Simulation summary

HSEsol run on Zn₃Al₂Te₆ [Cm] finished: net moment = 0.00 μB/atom